Computed values

We ran r2SCAN+rVV10 on ZnTe (space group R-3) and found that its net moment is 0.0 μB/atom.
When Sc$_{3}$Se$_{3}$S (space group Cm) is calculated with r2SCAN+rVV10, the energy of formation is -2.0 eV/atom.
We ran r2SCAN+rVV10 on PtSi$_{2}$As$_{4}$ (space group R$\bar{3}$) and found that its volume is 21 Å³/atom.
When Ni$_{2}$Pd$_{3}$Au (space group Pmma) is calculated with r2SCAN, the bulk modulus is 183 GPa.
We ran r2SCAN+rVV10 on CuS (space group R$\bar{3}$m) and found that its energy of formation is -0.3 eV/atom. When CuS (hexagonal, P63/mmc) is measured, the formation enthalpy is -53 kJ/mol.
When Nb$_{9}$VO$_{25}$ (space group P$\bar{1}$) is calculated with HSE06, the computed band gap is 3.6 eV.
We ran r2SCAN+U on Al$_{2}$RuVO$_{6}$ (space group R3) and found that its density is 5.39 g/cm³, its energy above competing phases is 49 meV/atom and its states at Fermi level is 0.17 per eV per atom.
When Y$_{2}$SnSe$_{4}$ (space group R$\bar{3}$m) is calculated with r2SCAN+rVV10, the density is 5.16 g/cm³, the energy above competing phases is 96 meV/atom and the cohesive energy is 4.89 eV/atom.
We ran r2SCAN on CrPdGe (space group P-62m) and found that its net moment is 0.0 μB/atom.
When MnPd$_{2}$ (space group P$\bar{3}$m1) is calculated with r2SCAN, the net moment is 0.0 μB/atom.
We ran r2SCAN+rVV10 on ZrAs2O5 (space group C2/m) and found that its volume is 12 Å³/atom.
When FeO2 (space group P42/mnm) is calculated with r2SCAN+U, the computed band gap is 1.2 eV.
We ran r2SCAN on the (210) surface of ZnMn$_{4}$O$_{5}$ (space group I$\bar{4}$) and found that its ionization energy is 4.3 eV.
We ran r2SCAN+U on ZnSc2GeO6 (space group P21/c) and found that its computed least direct gap is 3.34 eV.
When Ti$_{4}$Ta$_{7}$Mn (space group P4$_{2}$/mmc) is calculated with r2SCAN+DMFT at 600 K with a fixed double counting, paramagnetic, the paramagnet's gap by DMFT is 0.0 eV and the instantaneous local moment by DMFT is 2.69 μB.
We ran r2SCAN on ScNi2Al2Si (space group Cmmm) (no spin) and found that its energy of formation is -0.7 eV/atom.
We ran r2SCAN on FeOsO4 (space group P2/c) and found that its computed band gap is 0.8 eV.
We ran r2SCAN+U on NaFe$_{4}$In$_{5}$Mo$_{6}$O$_{32}$ (space group P1) and found that its energy of formation is -1.8 eV/atom.
When CPN$_{3}$ (space group R$\bar{3}$m) is calculated with r2SCAN+rVV10, the computed band gap is 3.6 eV.
When Nb$_{2}$V$_{5}$Cu$_{3}$ (space group P4/nmm) is calculated with r2SCAN, the density is 7.52 g/cm³, the energy above competing phases is 73 meV/atom, the cohesive energy is 4.76 eV/atom and the states at Fermi level is 0.84 per eV per atom.
When CaMnFe$_{4}$O$_{8}$ (space group F$\bar{4}$3m) is calculated with r2SCAN+U, the volume is 12 Å³/atom.
We ran r2SCAN on Sr$_{3}$V$_{2}$MoGe$_{3}$ (space group P2$_{1}$/m) and found that its energy of formation is -0.5 eV/atom.
We ran r2SCAN on Fe3Rh4Ga (space group P42/mmc) and found that its net moment is 1.7 μB/atom.
We ran r2SCAN on the (103) surface of MnRu$_{2}$O$_{6}$ (space group P4$_{2}$/mnm) and found that its surface energy is 1.7 J/m2.
When Ni$_{3}$NbO$_{6}$ (space group Pna2$_{1}$) is calculated with r2SCAN+U (remark: the magnetic order is undecided), the largest atomic moment is 1.67 μB, the magnetisation is 0.11 T and the lead of parallel spins over the best other order is -40 meV per magnetic atom.
We ran r2SCAN+U on Rb$_{4}$Fe$_{3}$GaO$_{8}$ (space group Cc) and found that its density is 4.43 g/cm³ and its energy above competing phases is 39 meV/atom.
When ZnBeTe$_{2}$ (space group Pna2$_{1}$) is calculated with r2SCAN+rVV10, the computed least direct gap is 2.30 eV.
We ran r2SCAN on Ca$_{3}$ScAlSb$_{4}$ (space group C2/m) and found that its net moment is 0.0 μB/atom.
We ran r2SCAN+rVV10 on Al$_{4}$As$_{2}$Se$_{3}$ (space group Pc) and found that its energy of formation is -0.8 eV/atom.
When CoSnO4 (space group R-3m) is calculated with r2SCAN+U+rVV10, the density is 5.82 g/cm³ and the energy above competing phases is 329 meV/atom.
We ran DD-r2SCANH with spin-orbit coupling on SrCdHf$_{2}$O$_{6}$ (space group Pmn2$_{1}$) and found that its computed band gap is 5.6 eV.
We ran r2SCAN on Y$_{8}$O$_{11}$ (space group P2$_{1}$2$_{1}$2$_{1}$) (no spin) and found that its volume is 16 Å³/atom.